Simulation summary

ordered Na3OBr0.5I0.5 (P4/mmm) ((100) plane strained biaxially by +1%, remaining dimensions unchanged) was studied in PBE, where its harmonic mean of the directional hole effective masses equals 1.399 m₀, its E_strain equals 0.850 meV/atom and its average of the two in-plane principal stresses (tension taken as positive) equals 0.702 GPa.